{"compound": "Rh(C2H4)2(acac)/purge/NH3/purge cycle for thermal ALD of Rh on Rh(211)", "system": "doses: 10 Pa for 2 s then 100 Pa for 10 s, with 5 s purges, acac: acetylacetonate", "method": "a mean-field microkinetic model on optB88-vdW//rev-vdW-DF2 (worse than guessing on published processes)", "remark": "this model missed its lab check; every site acts as a step edge in the model; the model has no sink for the precursor's carbon, so any that stays limits growth; saturation is unsure, as dense layers rebuild the surface; self-limited growth", "net growth per cycle (GPC) of Rh at 400 °C [atoms/nm²]": 2.2}